DFT results

Ta2CdZn3N6 (space group C2) was studied in vdW-DF-C09 (remark: doubtful: it includes the strain energy of another functional's geometry), where its ΔE_mix vs. C2/m Cd2TaN3 and C2/m Zn2TaN3 equals -8.765 meV per atom.
TaCdZnN3 (space group C2/m) was studied in PET-OMAD-S (machine-learned potential) (remark: doubtful: the cell and its end members may not have kept one structure), where its ΔE_mix vs. C2/m Cd2TaN3 and C2/m Zn2TaN3 equals 6.513 meV per atom.